DFT results

Formula; Case; Method; Result
the first transition state in the aqueous oxidation of the Ge-Si bond of GeH(OH)2-SiH3 (a cluster model of SiGe) by H2O2 with NH3; "3 further explicit waters, etchant at 1 mol/L, its parts already together, multistep oxidation; at this point: Si-O forms and H transfer"; B3LYP-D4/C-PCM; "distance between the central Ge and the leaving Si 2.389 Å; modulus of the imaginary frequency ωi 610 cm⁻¹"
the first transition state in the aqueous oxidation of the Ge-Si bond of GeH(OH)2-SiH3 (a cluster model of SiGe) by H2SO5; "3 further explicit waters, etchant at 1 mol/L, its parts already together, multistep oxidation; at this point: Si-O forms and 2 H transfers"; B3LYP-D4/C-PCM; "distance between the central Ge and the leaving Si 2.439 Å; modulus of the imaginary frequency ωi 614 cm⁻¹"
the second transition state in the aqueous cleavage of the Ge-Si bond of Ge(SiH3)(OH)F-SiH3 (a cluster model of SiGe) by HF; "3 further explicit waters, etchant at 1 mol/L, associative path; at this point: Ge-Si breaks"; B3LYP-D4/C-PCM; "distance between the central Ge and the leaving Si 3.684 Å; modulus of the imaginary frequency ωi 61 cm⁻¹"
the third transition state in the aqueous cleavage of the Ge-Si bond of GeH3-SiH3 (a cluster model of SiGe) by F⁻ with NH4⁺; "3 further explicit waters, etchant at 1 mol/L, its parts already together, direct path with no adduct; at this point: H transfer"; B3LYP-D4/C-PCM; "distance between the central Ge and the leaving Si 4.416 Å; modulus of the imaginary frequency ωi 916 cm⁻¹"
transition state in the aqueous oxidation of the Ge-Si bond of GeH3-SiH3 (a cluster model of SiGe) by peracetic acid with HF; "3 further explicit waters, etchant at 1 mol/L, its parts already together, one-step oxidation; at this point: Ge-O forms, Si-O forms, Ge-Si breaks, O-O breaks and H transfer"; B3LYP-D4/C-PCM; "distance between the central Ge and the leaving Si 2.494 Å; modulus of the imaginary frequency ωi 549 cm⁻¹; interatomic distance r(Ge-O) for the developing bond 2.669 Å; angle between the incoming and leaving groups at the reaction center 42 degrees"
aqueous species Ge(OH)F2–SiH3; before the bond indicated by the dash is attacked; B3LYP-D4/C-PCM; distance between the central Ge and the leaving Si 2.403 Å
intermediate II of the aqueous-phase cleavage of Ge–Si in Ge(SiH3)2(OH)–SiH3 (SiGe cluster) by OH⁻ together with N(CH3)4⁺; "3 further explicit waters, etchant at 1 mol/L, its parts already together, associative path; at this point: with the bond broken and a new group on the center"; B3LYP-D4/C-PCM; distance between the central Ge and the leaving Si 4.295 Å
the intermediate in the aqueous cleavage of the Ge-Si bond of GeH2(SiH3)-SiH3 (a cluster model of SiGe) by F⁻; "2 further explicit waters, etchant at 1 mol/L, direct path with no adduct; at this point: with the bond broken and a new group on the center"; B3LYP-D4/C-PCM; distance between the central Ge and the leaving Si 4.266 Å
intermediate in the aqueous cleavage of the Ge-Si bond of Ge(SiH3)2(OH)-SiH3 (a cluster model of SiGe) by F⁻ with NH4⁺; "3 further explicit waters, etchant at 1 mol/L, its parts already together, direct path with no adduct; at this point: with the bond broken and a new group on the center"; B3LYP-D4/C-PCM; "distance between the central Ge and the leaving Si 4.139 Å; d(Ge–F) of the new bond 1.841 Å; angle θ between the newly formed bond and the bond to the leaving group (LG) 98 degrees"